DFT results

DFT-r2SCAN run on Ba4SnS5 (space group I4/m) finished: volumetric mass density = 4.369 g cm⁻³, avg. NN distance r_NN = 3.087 Å, lattice parameter a = 9.978 Å, c-axis lattice parameter = 6.324 Å, average distance d_avg from Ba to the 6 nearest atoms = 3.177 Å
DFT-PBEsol run on BaO2F (space group R3m, #160), P(O) (4-fold site), 1-in-16 replacement (remark: doubtful: the cell isn't fully relaxed) finished: average DOS within approximately ±0.4 eV of the Fermi level = 0.726 states/eV per atom
MS0 run on Cu2PS4 (space group I-42m, #121), Sb(P), 1-in-8 replacement finished: average DOS within approximately ±0.4 eV of the Fermi level = 0.712 states/eV per atom
r2SCAN-L run on calcium zinc fluoride (CaZn3F8) (space group Cm, #8), neutral V(Zn) (site 1 of 3), 36-atom supercell, referenced to the pure elements (remark: doubtful: it includes the strain energy of another functional's geometry) finished: energy of formation = 7.89 eV
DFT-HSE06 run on Ti-Pd compound TiPd2 (space group I4/mmm, #139), In(Ti), 1-in-9 replacement finished: average DOS within approximately ±0.4 eV of the Fermi level = 0.452 states/eV per atom
DFT-PBEsol run on HfCu4Zn4 (space group I4/mmm) finished: ΔH_f = -0.08 eV/atom
TM run on ScPd6Ga2 (space group C2/m), (110) surface, 7.7 Å film finished: WF = 4.61 eV
DFT-r2SCAN run on monoclinic lanthanum oxyorthosilicate, Nb(Si), 1-in-4 replacement finished: total spin magnetic moment of the cell = 1 Bohr magnetons, maximum spin magnetic moment on a single atom = 0.317 Bohr magnetons
DFT-HSE06 run on cadmium titanium nitride (CdTiN2) (space group Pna2_1, #33) finished: ΔH_f = -0.80 eV/atom
PET-OMAD-S (machine-learned potential) run on Sc-Cu-Zn compound Sc6Cu5Zn (space group Cmmm, #65), Hf(Sc) (next to 7 Cu, 6 Sc and 1 Zn), 1-in-18 replacement finished: substitutional energy = 0.36 eV
HISS run on cesium sodium titanium fluoride (Cs2NaTiF6) (space group Fm-3m, #225), (110) surface, t_film = 6.2 Å finished: net magnetization = 0.10 μ_B/atom
optB88-vdW run on low cristobalite (silicon dioxide), (001) surface, t_film = 7.0 Å finished: E_vac − E_VBM = 8.31 eV [observed: SiO2 (amorphous): ionisation energy = 9.4 eV]
HISS run on ordered W0.5Mo0.5STe (space group P2/m, #10), two-dimensional crystal, 2 layers thick finished: theoretical bandgap = 1.54 eV
r2SCAN+SOC run on PdAuCuSn2 (space group P3m1), (11-20) surface, 8.8 Å film finished: WF = 4.55 eV
BEEF-vdW run on Ru-Fe-Ir compound RuFeIr3, slab cut parallel to the (001) plane, film thickness ~10 Å, plane indexed on the ordered lattice, Pt replacing the outermost Ir atoms finished: net magnetization = 0.37 μ_B/atom
PET-OMat-S+D3(BJ) (machine-learned potential) run on Rb6Na2Au4BiSb3 (space group Cm, #8) finished: v_t (polycrystal) = 1.075 km/s, elastic-constant Debye temperature T_D = 111.0 K
SevenNet-l3i5 (machine-learned potential) run on Hf4C2AsTe (space group P-6m2) finished: incompressibility = 167 GPa
HSE03 run on CsVCl6 (space group C2/m), (010) surface, 10.3 Å film finished: theoretical lowest direct band-gap energy E_dir = 1.687 eV
DFT-r2SCAN run on Sc-Ru-Co compound Sc2RuCo (space group P4/mmm, #123), (110) surface, t_film = 8.8 Å finished: WF = 4.04 eV
r2SCAN+rVV10 run on Ti-Cr compound Ti2Cr (space group I4/mmm, #139), (101) surface, t_film = 5.8 Å finished: specific surface energy = 2.69 J/m²
r2SCAN+rVV10 run on magnesium gallium aluminum nitride (Mg3GaAlN4) (space group Cc, #9), Co(Al), 1-in-4 replacement finished: total spin magnetic moment of the cell = 4 Bohr magnetons, maximum spin magnetic moment on a single atom = 2.591 Bohr magnetons
DFT-PBEsol run on strontium silver telluride (SrAg2Te2) (space group P-3m1, #164), (10-11) surface, t_film = 10.6 Å finished: E_vac − E_VBM = 4.34 eV
DFT (LDA) run on Sc5P4O (space group I4, #79) finished: average DOS within approximately ±0.4 eV of the Fermi level = 0.221 states/eV per atom
vdW-DF-cx run on titanium copper oxide (Ti3Cu2O) (space group P4_132, #213), (001) surface, t_film = 8.3 Å finished: WF = 3.45 eV
r2SCAN+rVV10 run on silver manganese chromium sulfide (Ag2MnCr2S6) (space group C2/m, #12), (010) surface, t_film = 15.4 Å (remark: doubtful: it includes the strain energy of another functional's geometry) finished: specific surface energy = 0.84 J/m²
DFT-PBEsol run on La4PtAu3Ge8 (space group Cm) finished: ΔH_f = -0.78 eV/atom
r2SCAN+SOC run on Y-Ir-Zn compound Y5IrZn4 (space group P4/mmm, #123), (110) surface, t_film = 7.4 Å (remark: doubtful: it includes the strain energy of another functional's geometry) finished: specific surface energy = 1.19 J/m²
DFT-r2SCAN run on Sc3Ga2N5, (001) film, about 8 Å thick ({110} on the underlying cubic axes) finished: electron affinity (EA) = 2.77 eV
optB88-vdW run on kotulskite (PdTe) (space group P63/mmc), Li substituting for Pd, 1 in 16 (remark: doubtful: it includes the strain energy of another functional's geometry) finished: substitutional energy = -1.11 eV
SOGGA run on calcium palladium zinc germanide (CaPdZn2Ge) (space group C2, #5), Au(Zn) (5-fold site), 1-in-10 replacement (remark: doubtful: it includes the strain energy of another functional's geometry) finished: substitutional energy = -0.40 eV
Stillinger-Weber (force field) run on ordered Hg0.5Zn0.5Se0.125S0.125Te0.75 (space group P1, #1) finished: incompressibility = 53 GPa
DFT-r2SCAN run on La6CN2 (space group P-1, #2) (remark: doubtful: it includes the strain energy of another functional's geometry) finished: ΔH_f = -0.78 eV/atom